C54-TiSi₂(111) surface step Ti(CH₃)Cl₃(a) → Ti(CH₃)Cl₂(a) + Cl(a) (Si-terminated, 3.7 N(CH₃)₂/nm² preadsorbed), surface cell area 1.36 nm² | optB88-vdW//rev-vdW-DF2 (remark: the same calculation in rev-vdW-DF2 missed its lab check on clean surfaces' barriers; the barrier may be far too high, as the path may not begin at the reactant's lowest pose; the saddle has no imaginary mode on a rigid slab; the surface itself rearranges; the layer rearranges into a higher form than its reference, and a lower one may exist) | activation barrier from the adsorbed reactant 1.36 eV | energy of the transition state relative to the gas-phase reactant 0.62 eV
B-Nb2O5 (space group C2/c), Ce on Nb's site, in the growth that favours it most, with chemical potentials relative to the elements of -8.97 eV for Ce and -7.36 eV for Nb | r2SCAN with HSE06 band edges (remark: not checked against measurements) | formation energy with Fermi level at valence band top (charge +3) -1.28 eV | formation energy with Fermi level at valence band top (charge +2) -0.03 eV | formation energy with Fermi level at valence band top (charge +1) 1.30 eV | formation energy with Fermi level at valence band top (charge 0) 2.92 eV | formation energy with Fermi level at valence band top (charge -1) 3.88 eV | formation energy with Fermi level at valence band top (charge -2) 7.49 eV
aqueous-phase scission of the silicon–oxygen bond in Si(OSiH₃)(OH)₂-OSiH₃ (a molecular model for SiO₂) by H₃PO₄, 4 additional explicit water molecules, 1 M etchant, associative mechanism | ωB97M-V/C-PCM//B3LYP-D4 (remark: this method missed its lab check; in ωB97M-V/SMD it lies below a neighboring minimum, so is no barrier from that side) | Gibbs energy of the second transition state relative to the separated reactants (H transfer, 25 °C) 72.9 kJ/mol | Gibbs energy of the third transition state relative to the separated reactants (Si-O breaks, 25 °C) 68.6 kJ/mol
SiH3SiH2 adsorbed on Ni-terminated δ-Ni2Si(100) (axes b < a < c) precovered with 2.9 CH2CHCH2 per nm², 1.05 nm² cell | RPBE//rev-vdW-DF2 (remark: the same calculation in rev-vdW-DF2 missed its lab check on clean surfaces; the layer rearranges into a higher form than its reference, and a lower one may exist; an adsorbate has partly split; a bond is so stretched that an adsorbate may be little more than its pieces) | change in adsorption energy from the clean surface (positive if weaker) 1.39 eV
N,F-codoped polar orthorhombic HfO₂ (Pca2_1) with N on 1.56% and F on 1.56% of the anion sites, stress: 0, cell: Hf₃₂O₆₂NF, polarization switching: homogeneous, path: via tetragonal | HSE06 on r2SCAN+rVV10 geometries (remark: not checked against measurements) | switching barrier 81.4 meV per formula unit
4L GaSe (AbbA/CaaC/AbbA/BccB), registry given bottom first, anions in caps | r2SCAN+rVV10 | spacing between the facing atomic planes of layers 1 and 2 (from the bottom) 3.309 Å | spacing between the facing atomic planes of layers 2 and 3 (from the bottom) 3.304 Å | spacing between the facing atomic planes of layers 3 and 4 (from the bottom) 3.308 Å
Zn_i near the a-Al₂O₃/a-InGa₃Zn₂O₈ interface, 4.8 Å into the amorphous Al2O3 from interface 2, bonded to 4 O at charge +2, Fermi level at the VBM of amorphous InGa3Zn2O8, against hcp Zn | HISS (remark: one site in one model; a hybrid's energy for a metal is a doubtful reference; not checked against measurements) | formation energy (charge +2) -7.45 eV
single interstitial Na atom in a-Ta₄N₅, initial guess: largest voids, structure relaxed, mean across sites | RPBE on r2SCAN geometries (remark: not checked against measurements; a learned potential made the glass; the glass settled further at some sites; an estimate, as the glass settled further at some sites) | solution energy (against bulk Na) 0.50 eV
oxygen at an interstitial site near the junction of monoclinic-phase HfO₂(001) and amorphous SiO₂, 0.3 Å into the monoclinic HfO2 from interface 2, bonded to 2 O at charge +2, bonded to 2 Hf + 1 Si at charge -2 | hybrid DFT (HSE06) (remark: one site in one model) | net spin moment (charge state +2) 0.00 μB | length of the O atom's shortest bond, to O (charge state +2) 1.413 Å | intrinsic atomic orbital (IAO) charge of the O atom (charge state +2) 0.01 e
step CH₃C(C)NC(CH₂)NC(CH₂)CH₂* → CH₃C(C)NCCH₂* + CH₂C(CH₂)N* on the (001) surface of η2-CuAl (b < c < a) with Al/Cu termination | rev-vdW-DF2 (remark: this method missed its lab check) | activation barrier from the adsorbed reactant 1.23 eV
α-alumina (space group R-3c), Ge_Al–Mg_Al complex, charge -1, spin 1/2, about C3 symmetry, nucleus: Ge with 6 O at 2.02 to 2.04 Å, part of the defect and with the most spin | DD-PBE0 on HSE06 geometries (remark: this charge is never the stable one) | quadrupole coupling eQVzz/h of ⁷³Ge 6.92 MHz | net spin on the atom (in its Voronoi cell) 0.408 electrons
wurtzite gallium nitride (space group P6₃mc), Moᵢ center, charge +1, spin 1/2, about C3v symmetry, nucleus: Mo with 6 N at 2.25 to 2.36 Å and 6 Ga at 2.30 to 2.69 Å, part of the defect and with the most spin | DD-PBE0 on HSE06 geometries (remark: transition-metal guests' couplings missed their lab check; the orbital term is left out, and may be large) | isotropic ⁹⁵Mo hyperfine coupling a 75.4 MHz | axial ⁹⁵Mo hyperfine coupling b (A∥ = a + 2b) -22.9 MHz